Simulation summary

compound & space group & system & functional & remark & result \\
\hline
Al2GaInO6 & R3 & neutral In monovacancy, cell size N_atoms = 40 & GGA-PBE & - & net μ_spin per cell 2.999 Bohr magnetons; largest on-site spin moment 0.439 Bohr magnetons \\
PbFCl & P6_3/mmc & substitutional O impurity at the F site, 25% O-doped & GGA-PBE & doubtful & net μ_spin per cell 0.406 Bohr magnetons; largest on-site spin moment 0.182 Bohr magnetons \\
SnSb2Te4 & R-3m & neutral Te-on-Sn antisite, cell size N_atoms = 28 & rev-vdW-DF2 & doubtful & net μ_spin per cell 0.276 Bohr magnetons; largest on-site spin moment 0.056 Bohr magnetons \\
Ge11Si & P3m1 & neutral Ge monovacancy (site 6 of 11), cell size N_atoms = 48 & PBE0 & doubtful & net μ_spin per cell 0.001 Bohr magnetons \\
AlBN2 & P3m1 & Zn substituting for Al, 1 in 9 & GGA-PBEsol & doubtful: the moment doesn't fit the electron count, so bands are partly filled on this k-mesh & net μ_spin per cell 0.776 Bohr magnetons; largest on-site spin moment 0.103 Bohr magnetons \\
perovskite-type RbNbO3 & Amm2 & neutral Rb vacancy, 30-atom cell & BLYP & doubtful & net μ_spin per cell 0.229 Bohr magnetons; largest on-site spin moment 0.022 Bohr magnetons \\
TiZrSr2O6 & I4/m & substitutional N impurity at the O site (6-fold site), 16.7% N-doped & r2SCAN meta-GGA & - & net μ_spin per cell 1 Bohr magnetons; largest on-site spin moment 0.554 Bohr magnetons \\
ordered Ag2S0.5Se0.5 & Amm2 & substitutional Bi impurity at the S site, 1 out of 4 & PBE+D3(BJ) & doubtful & net μ_spin per cell 0.111 Bohr magnetons; largest on-site spin moment 0.038 Bohr magnetons \\
ZnPb2O3 & P4mm & substitutional Al impurity at the Zn site (site 1 of 2), 1 out of 4 & optB88-vdW & doubtful: the moment doesn't fit the electron count, so bands are partly filled on this k-mesh & net μ_spin per cell 0.750 Bohr magnetons; largest on-site spin moment 0.132 Bohr magnetons \\
W3MoSe8 & Pmm2 & Cl substituting for Se (site 2 of 4), 1 in 16 & DFT-LDA & doubtful: the cell's symmetry or starting geometry may have kept it from a lower structure & net μ_spin per cell 0.000 Bohr magnetons; largest on-site spin moment 0.000 Bohr magnetons \\
beta-silicon nitride & - & neutral Si monovacancy, cell size N_atoms = 28 & GGA-PBE & - & net μ_spin per cell 3.936 Bohr magnetons \\
InGa3Al2N6 & P3m1 & C substituting for N (site 3 of 6), 1 in 18 & GGA-PBEsol & doubtful: the moment doesn't fit the electron count, so bands are partly filled on this k-mesh & net μ_spin per cell 0.750 Bohr magnetons; largest on-site spin moment 0.125 Bohr magnetons \\
4H-silicon carbide & - & neutral interstitial C, cell size N_atoms = 72 & DFT-LDA & doubtful: the moment doesn't fit the electron count, so bands are partly filled on this k-mesh & net μ_spin per cell 0.667 Bohr magnetons; largest on-site spin moment 0.364 Bohr magnetons \\
ZnSr2N2 & I4/mmm & substitutional Bi impurity at the Sr site, 1 out of 10 & GGA-PBE & - & net μ_spin per cell 0.997 Bohr magnetons; largest on-site spin moment 0.166 Bohr magnetons \\
ordered Hf0.75Zr0.25O2 & Pmm2 & substitutional N impurity at the O site (site 2 of 6), 6.25% N-doped & AM05 & - & net μ_spin per cell 1 Bohr magnetons; largest on-site spin moment 0.492 Bohr magnetons \\
InRb3S3 & C2/m & substitutional Pb impurity at the In site, 1 out of 4 & GGA-PBE & - & net μ_spin per cell 1 Bohr magnetons; largest on-site spin moment 0.244 Bohr magnetons \\
wurtzite gallium nitride & P6_3mc & neutral N monovacancy, cell size N_atoms = 36 & GGA-PBE & doubtful & net μ_spin per cell 0.401 Bohr magnetons; largest on-site spin moment 0.026 Bohr magnetons \\
wurtzite zinc sulfide & P6_3mc & neutral Zn monovacancy, cell size N_atoms = 36 & PBE0 & - & net μ_spin per cell 2 Bohr magnetons; largest on-site spin moment 0.249 Bohr magnetons \\
molybdenum mononitride & P6_3/mmc & substitutional Mn impurity at the Mo site (site 1 of 2), -0.8% (0001) epitaxial strain, dopant fraction 1/16 & HSE06 hybrid DFT & - & net μ_spin per cell 3.925 Bohr magnetons; largest on-site spin moment 3.704 Bohr magnetons \\
ordered In0.75Ga0.25N & P3m1 & neutral In monovacancy (site 1 of 3), cell size N_atoms = 32 & LAK & - & net μ_spin per cell 3 Bohr magnetons; largest on-site spin moment 0.564 Bohr magnetons \\
Li2Cr3TeO8 & R-3m & In substituting for Cr, 1 in 6 & GGA-PBEsol & - & net μ_spin per cell 13 Bohr magnetons; largest on-site spin moment 2.668 Bohr magnetons \\
Zn2CdO3 & P6_3mc & substitutional N impurity at the O site (next to 3 Cd and 1 Zn), 1 out of 18 & GGA-PBE & - & net μ_spin per cell 1.096 Bohr magnetons; largest on-site spin moment 0.444 Bohr magnetons \\
stishovite (SiO2) & P42/mnm & Sb substituting for Si, 1 in 8 & r2SCAN+D3(BJ)-ATM & doubtful & net μ_spin per cell 0.500 Bohr magnetons; largest on-site spin moment 0.089 Bohr magnetons \\
InSc3Y2N6 & Pm & neutral Y monovacancy (site 1 of 2), cell size N_atoms = 36 & DFT-LDA & doubtful: the moment doesn't fit the electron count, so bands are partly filled on this k-mesh & net μ_spin per cell 0.624 Bohr magnetons; largest on-site spin moment 0.097 Bohr magnetons \\